Task: estimate the r2SCAN result for Li2Ba2UO6 (space group R-3m).
Answer: computed minimum direct band gap with spin-orbit coupling 2.15 eV